CO$_2$ phase I
functional: HSE06+D3
lowest zone-center optical phonon frequency (negative if imaginary): 58.57 cm-1

BiInLi$_2$Br$_6$ (R$\bar{3}$)
functional: MACE-MPA-0 (machine-learned potential)
lowest zone-center optical phonon frequency (negative if imaginary): 23.84 cm-1

Cs2RhF5 (P4/mmm)
functional: SevenNet-0 (machine-learned potential)
lowest zone-center optical phonon frequency (negative if imaginary): 48.78 cm-1

Mg6AgGa2 (P-62m)
functional: SevenNet-l3i5 (machine-learned potential)
lowest zone-center optical phonon frequency (negative if imaginary): 52.98 cm-1

PbCo$_2$Mn (Fm$\bar{3}$m)
functional: PBEsol
lowest zone-center optical phonon frequency (negative if imaginary): 181.1 cm-1

TaFeIrNi (Pmmm)
functional: r2SCAN
lowest zone-center optical phonon frequency (negative if imaginary): 132.3 cm-1

TiSiO$_4$ (I$\bar{4}$m2)
functional: MACE-MPA-0 (machine-learned potential)
lowest zone-center optical phonon frequency (negative if imaginary): 231.2 cm-1

CoIr$_2$Ta (Ama2)
functional: HSE06
lowest zone-center optical phonon frequency (negative if imaginary): 99.08 cm-1

C$_6$H$_{10}$N$_2$O$_4$ (Ibam), under 1.5 GPa pressure
functional: HSE06+D3(BJ)
lowest zone-center optical phonon frequency (negative if imaginary): 73.24 cm-1

Y$_2$S$_2$Te (I4/mmm)
functional: PET-OMAD-S (machine-learned potential)
lowest zone-center optical phonon frequency (negative if imaginary): -41.87 cm-1

CuAg$_2$Co$_3$ (C2/m)
functional: EAM (force field)
lowest zone-center optical phonon frequency (negative if imaginary): 84.81 cm-1

Cu$_2$AgAsSe$_4$ (P$\bar{4}$2m)
functional: MACE-MPA-0 (machine-learned potential)
lowest zone-center optical phonon frequency (negative if imaginary): 34.94 cm-1

NiCo$_5$Fe$_2$ (I4/mmm)
functional: LDA
lowest zone-center optical phonon frequency (negative if imaginary): 132.3 cm-1

TaWAl10 (P312)
functional: PBEsol
lowest zone-center optical phonon frequency (negative if imaginary): 112.0 cm-1

CuRuW (I4mm)
functional: MACE-MPA-0 (machine-learned potential)
lowest zone-center optical phonon frequency (negative if imaginary): 106.7 cm-1

TiNb2AlC2 (P63/mmc)
functional: MACE-MPA-0 (machine-learned potential)
lowest zone-center optical phonon frequency (negative if imaginary): 68.56 cm-1

Hg$_6$ZnTe$_7$ (R3m)
functional: PET-OMAD-S (machine-learned potential)
lowest zone-center optical phonon frequency (negative if imaginary): 10.57 cm-1

CuIrS$_4$ (Cmmm)
functional: PBEsol
lowest zone-center optical phonon frequency (negative if imaginary): -116.4 cm-1

Fe$_3$MnB$_4$ (Pmm2)
functional: PBEsol
lowest zone-center optical phonon frequency (negative if imaginary): 179.9 cm-1

Ga$_6$NiEu (P4/mmm)
functional: HSE06
lowest zone-center optical phonon frequency (negative if imaginary): 64.37 cm-1

AlCd$_2$NS$_2$ (Cmc2$_1$)
functional: PET-MAD-S 1.6 (machine-learned potential)
lowest zone-center optical phonon frequency (negative if imaginary): 53.92 cm-1

ZrLu$_2$CaO$_6$ (R3)
functional: MACE-MPA-0+D3(BJ) (machine-learned potential)
lowest zone-center optical phonon frequency (negative if imaginary): 120.6 cm-1

Ni$_5$Ru$_4$ (I4/mmm)
functional: HSE06
lowest zone-center optical phonon frequency (negative if imaginary): 128.6 cm-1

HfCu$_2$P$_2$ (P$\bar{3}$m1), -1.5% biaxial strain in (0001), no Poisson relaxation
functional: PBEsol
lowest zone-center optical phonon frequency (negative if imaginary): 123.9 cm-1

Au$_3$CuEu$_2$Si$_4$ (C222)
functional: PET-OMat-S (machine-learned potential)
lowest zone-center optical phonon frequency (negative if imaginary): 55.39 cm-1

GaAu$_2$LaO$_4$ (C2/m)
functional: SevenNet-l3i5 (machine-learned potential)
lowest zone-center optical phonon frequency (negative if imaginary): -26.02 cm-1

CrCo2 (Cm)
functional: MACE-MPA-0 (machine-learned potential)
lowest zone-center optical phonon frequency (negative if imaginary): 117.2 cm-1

AgRb$_4$H$_5$ (R$\bar{3}$m)
functional: SevenNet-0 (machine-learned potential)
lowest zone-center optical phonon frequency (negative if imaginary): -495.8 cm-1

RhFeO$_4$ (Imm2)
functional: MACE-MPA-0 (machine-learned potential)
lowest zone-center optical phonon frequency (negative if imaginary): 108.7 cm-1

AgGdOTe (P4/nmm)
functional: MACE-MPA-0 (machine-learned potential)
lowest zone-center optical phonon frequency (negative if imaginary): 39.60 cm-1

Mg2GeTe4 (I-42m)
functional: SevenNet-l3i5+D3(BJ) (machine-learned potential)
remark: doubtful: it relaxed to a cell whose proportions differ from the given one's by over 8%
lowest zone-center optical phonon frequency (negative if imaginary): 55.44 cm-1

LaY3Ag2 (P4/mmm)
functional: BEEF-vdW
lowest zone-center optical phonon frequency (negative if imaginary): 58.25 cm-1